According to r2SCAN, VSn2O6 [C2/m] has a D_calc of 6.017 g/cm^3, a mean distance to the closest neighbouring atom of 1.975 Å, a cell parameter a of 14.53 Å, a b of 3.134 Å, a c-axis lattice parameter of 4.674 Å and an angle between the a and c axes of the conventional cell of 94.74 degrees. At the HSE06 level, a neutral Mo-on-Hf antisite in HfMoSb4 [Cm] (48-atom cell) shows a calculated energy of the lowest unoccupied state relative to the highest occupied state of 0.000 eV. According to PBEsol, Al substituting for Ge in Sr2Cu3Ga4Ge [P-4m2] (1 in 4) has a substitution energy of -0.06 eV. According to MACE-MPA-0 (machine-learned potential), Pb substituting for Sc in Sc6TeO12 [R-3] (1 in 12) has a substitution energy of 7.20 eV. According to SevenNet-l3i5 (machine-learned potential), Sr5PbTe6 [P-31m] has a transverse wave speed c_T in a polycrystalline solid of 1.733 km/s and a Θ_D (elastic) of 170.5 K. According to LDA, Ti3Fe2Ga [P4/mmm] has a calculated VBM–CBM gap of 0.00 eV. According to PBEsol, the (0001) surface of Rh2NiAl4 [R-3m] (6.7 Å film) has a N(E) within ~0.2 eV of E_F of 0.499 states/eV per atom. According to r2SCAN, the (001) facet of Au3CuIn [P2_1/c] (16.6 Å thick layer) (remark: doubtful) has a N(E) within ~0.2 eV of E_F of 0.274 states/eV per atom. According to rev-vdW-DF2, a Pb-for-As substitution (Pb(As)) (site 2 of 3) in Sr2PtCu3As4 [P-4m2] (x_Pb = 6.25%) has a N(E) within ~0.4 eV of E_F of 0.376 states/eV per atom. According to r2SCAN, Hf2ZrTiN4 [R-3m] has a N(E) within ~0.2 eV of E_F of 0.333 states/eV per atom. At the r2SCAN level, VHg2Ga [P4/mmm] shows a calculated VBM–CBM gap of 0.00 eV. At the LDA level, the (001) facet of LaPb [I4_1/amd] (22.1 Å thick layer) shows a N(E) within ~0.2 eV of E_F of 0.658 states/eV per atom. At the r2SCAN level, Hf substituting for Sc in SrMgSc2Au4 [R-3m] (1 in 8) shows a substitution energy of 0.81 eV. According to vdW-DF, TiTa2W2Mo4 [C2/m] has a N(E) within ~0.2 eV of E_F of 0.547 states/eV per atom. At the r2SCAN level, a Co-for-Ru substitution (Co(Ru)) (next to 4 Al and 4 Ti) in Ti2Ru3IrAl2 [P4/mmm] (substitution level 1/12) shows a N(E) within ~0.4 eV of E_F of 0.266 states/eV per atom. According to r2SCAN, a Sr-for-Mo substitution (Sr(Mo)) in majindeite (Mg2Mo3O8) (substitution level 1/6) (remark: doubtful: the reference from which the result counts may be unsound) has a substitution energy of 1.23 eV. According to LDA, the (110) facet of IrNi3CuAl5 [P4mm] (4.1 Å thick layer) has an E_vac − E_F of 4.80 eV. At the PBEsol level, the (001) facet of CaCu4P2 [P4_2/mnm] (5.6 Å thick layer) shows a surface energy per unit area of 1.33 J m⁻². At the HSE06 level, a neutral La interstitial (La(i)) in LaRuCoB2 [I-4m2] (25 atoms per supercell) shows a N(E) within ~0.4 eV of E_F of 0.299 states/eV per atom. According to r2SCAN, a Ga-for-Si substitution (Ga(Si)) in V4SiSb2 [C2/c] (substitution level 1/4) has a cell parameter a of 10.91 Å, a b of 9.856 Å, a c-axis lattice parameter of 4.670 Å, a ⟨d_NN⟩ (dopant site, 10-fold coordination) of 2.487 Å and a volume change per atom of 0.467 %. At the r2SCAN level, Ag substituting for Hg in MgHgZn2Se4 [Cm] (1 in 4) shows a substitution energy of 0.87 eV. At the PBEsol level, a neutral Ga interstitial (Ga(i)) in BaGaP2O8 [C2/m] (36-atom simulation cell, with respect to the elemental phases) shows a formation energy E_f of -5.63 eV. According to r2SCAN, CaLa2P [R-3m] has a formation energy of -0.83 eV atom⁻¹. At the LDA level, a neutral Au vacancy in Ba2AgAuAs2 [P-6m2] (24-atom cell, from the pure elements) (remark: doubtful: it includes the strain energy of another functional's geometry) shows a formation energy E_f of 1.09 eV.